With r2SCAN, we obtain for ZnS (space group P3m1, no. 156) a Fröhlich polaron coupling constant for holes of 1.11, a binding energy E_pol of a hole polaron of 48 meV and a polaron effective mass m_p* (holes) of 1.5 m_0. Calculations on MoErO4Br (space group P-1, no. 2) with r2SCAN yield a Fröhlich polaron coupling constant for holes of 7.19. With r2SCAN, we obtain for Sc2Sr3O5Se (space group P4/mmm, no. 123) a Fröhlich polaron coupling constant for holes of 8.40. Calculations on SiO2 (space group C222) with r2SCAN yield a Fröhlich polaron coupling constant for holes of 10.7. With r2SCAN, we obtain for Cr2Bi6O15 (space group Ccc2, no. 37) a Fröhlich polaron coupling constant for holes of 8.81. With r2SCAN, we obtain for SrEr2O4 (space group Pnma) a Fröhlich polaron coupling constant for holes of 4.74 and a binding energy E_pol of a hole polaron of 325 meV. Calculations on Y4SrBaO8 (space group Pmc21, no. 26) with r2SCAN yield a Fröhlich polaron coupling constant for holes of 5.20 and a binding energy E_pol of a hole polaron of 352 meV. With r2SCAN+rVV10 and r2SCAN, we obtain for NH4Be2BO3F2 (space group R3, no. 146) a Fröhlich polaron coupling constant for holes of 7.80. With r2SCAN, we obtain for CuHoS2 (space group Pnma, no. 62) a Fröhlich polaron coupling constant for holes of 1.41, a binding energy E_pol of a hole polaron of 47 meV and a polaron effective mass m_p* (holes) of 1.2 m_0. Calculations on LuMoO4Br (space group P-1) with r2SCAN yield a Fröhlich polaron coupling constant for holes of 6.89. Calculations on Nb2Sr4O9 (space group P63/m, no. 176) with r2SCAN yield a Fröhlich polaron coupling constant for holes of 8.39. With r2SCAN, we obtain for Cr3Y2O12 (space group Fddd, no. 70) a Fröhlich polaron coupling constant for holes of 7.01.